{"compound": "In₂Al₅", "space_group": "C2/m, No. 12", "system": "(100) surface, 4.5 Å slab", "method": "DFT (PBEsol)", "remark": "doubtful", "average DOS within approximately ±0.2 eV of the Fermi level [states/eV per atom]": 0.538}
{"compound": "In₂GaSe₄", "space_group": "P3m1, No. 156", "system": "2D sheet, 1L", "method": "PBE+D3(BJ)", "average DOS within approximately ±0.2 eV of the Fermi level [states/eV per atom]": 0.439}
{"compound": "monoclinic arsenic triselenide", "space_group": "P2₁/c, No. 14", "system": "2D sheet, 3-layer stack", "method": "PBE+D3(BJ)", "ionisation energy [eV]": 5.06}
{"compound": "Al2GaP2As", "space_group": "Imm2", "system": "(010) surface, 5.9 Å film", "method": "DFT (PBE)", "ionisation energy [eV]": 5.28}
{"compound": "Zn₄HfSnO₈", "space_group": "F4̄3m, No. 216", "method": "DFT (PBEsol)", "volume [Å³ per atom]": 11.6}
{"compound": "B20 manganese monosilicide", "system": "(001) surface, 8.9 Å slab", "method": "DFT (LDA)", "remark": "doubtful: it includes the strain energy of another functional's geometry", "E_surf [J/m^2]": 2.76}
{"compound": "InSbSTe₂", "space_group": "R3m, No. 160", "system": "P substitutional on Te (next to 3 Sb), substitution level 1/14", "method": "r2SCAN+D3(BJ)", "substitution energy [eV]": 0.80}
{"compound": "Sc₃InGa₂N₆", "space_group": "C2/m, No. 12", "method": "MACE-MPA-0+D3(BJ) (machine-learned potential)", "K0 [GPa]": 201}
{"compound": "Ge₂Si₃", "space_group": "Cm, No. 8", "method": "DFT (PBEsol)", "computed band gap [eV]": 0.41}
{"compound": "PdAuAg₆", "space_group": "P4/mmm, No. 123", "system": "neutral Pd-on-Au antisite, 32-atom supercell, referenced to the pure elements", "method": "DFT (PBEsol)", "formation energy [eV]": -0.03}
{"compound": "Ga₂SeS", "space_group": "P3̄m1, No. 164", "system": "2D sheet, 2-layer stack", "method": "HSE06@PBE", "electron affinity (EA) [eV]": 3.40}
{"compound": "Ta₂Nb₄AsP₅", "space_group": "Cm, No. 8", "system": "neutral vacancy on the P sublattice (site 4 of 5), 36 atoms/cell", "method": "DFT (PBE)", "mean outward NN displacement Δr around the defect [angstrom]": 0.008, "largest displacement of a host atom [angstrom]": 0.063}
{"compound": "Sn₂GeSiO₈", "space_group": "Pmmm, No. 47", "system": "neutral vacancy on the O sublattice (next to 1 Si), 24 atoms/cell", "method": "DFT (PBE)", "computed width of the largest electronic gap close to EF [eV]": 1.514, "computed HOMO-LUMO energy gap ΔEHL [eV]": 1.514}
{"compound": "perovskite lanthanum lutetium oxide", "system": "(001) surface, 5.8 Å slab", "method": "PBE+D3(BJ)", "electron affinity (EA) [eV]": 1.82}
{"compound": "In₂PAs", "space_group": "R3m, No. 160", "system": "(112̄0) surface, 6.4 Å slab", "method": "PBE+D3(BJ)", "remark": "doubtful: it includes the strain energy of another functional's geometry", "E_surf [J/m^2]": 0.73}
{"compound": "RuCuAl₄", "space_group": "P4/mmm, No. 123", "method": "DFT (PBEsol)", "heat of formation [eV per atom]": -0.22}